Simulation summary

Formula; Space group; System; Functional; Remark; Result
VS2I2; P-1; (1-10) surface; r2SCAN+D4; -; surface energy γ 0.17 J/m^2
Ca3PbSe4; R-3m; -; DFT-HSE06; -; calculated electronic band gap 2.53 eV
CdCN2; R-3m, No. 166; -; DFT-PBEsol; -; "mass per unit volume 4.86 g/cm³; energy relative to competing phases 72 meV atom⁻¹"
Rh3Cu2Sb; P-3m1; (10-11) surface; r2SCAN+rVV10; -; surface energy γ 2.19 J/m^2
Y3InO6; R-3, No. 148; -; r2SCAN+rVV10; -; mean atomic volume 14.4 Å^3/atom
Ag2HgSiTeS3; Cm, No. 8; -; DD-RSH-CAM with spin-orbit coupling; -; calculated electronic band gap 1.32 eV
CrN2; P63/mmc, No. 194; Li in an interstitial position (Li_{i}); DFT-r2SCAN; may include the filling of a band; "Li–host binding energy for a single guest atom -1.85 eV; voltage on addition of one Li atom -1.85 V"
Cs4CaF6; R-3c, No. 167; -; DFT-HSE06; -; calculated Eg (direct) 7.63 eV
SrNi10Sb6; Pnma; -; DFT-r2SCAN; -; "shear modulus 31 GPa; elastic modulus (E) 85 GPa"
LiBiS2; R-3m, No. 166; -; G0W0 with spin-orbit coupling; -; calculated electronic band gap 1.43 eV
Yb2Te5O13; P-1, No. 2; -; a learned potential, on slabs that it relaxed and DFT didn't; -; "area-weighted surface energy of the Wulff shape (MLIP-relaxed slabs, no DFT relaxation) 0.51 J/m^2; percentage area of the dominant form in the equilibrium habit, from slabs optimised with a machine-learned interatomic potential and not DFT 37 %; equilibrium crystal shape (ECS) flatness (slabs relaxed by ML potential, not DFT) 1.56; Wulff shape elongation (MLIP-relaxed slabs, no DFT relaxation) 1.25; sphericity Ψ of the Wulff construction from slabs optimized with a machine-learned interatomic potential and not with DFT 0.85"
Ba3Ti3O6(BO3)2; P-62m; -; DFT-HSE06; -; "calculated Eg (direct) 4.16 eV; calculated band-gap energy (incl. SOC) 3.73 eV"
Pd5Cd2Tl; I4/mmm; interstitial Cu; DFT-r2SCAN; -; "Cu–host binding energy for a single guest atom -2.35 eV; relaxation volume Ω_rel of an interstitial copper atom 22.3 Å^3; change in total magnetization of the cell upon insertion of one Cu atom 0.00 μ_B"
La12Ni23Rh36Pd; P-6m2, No. 187; -; DFT-r2SCAN; -; mean atomic volume 16.1 Å^3/atom
Zr5Al3N; P63/mcm; interstitial F; DFT-r2SCAN; with a doubt in its output; F–host binding energy for a single guest atom 3.17 eV
Pd3Te2(131); Cmcm, No. 63; -; DFT-r2SCAN; -; surface energy γ 0.58 J/m^2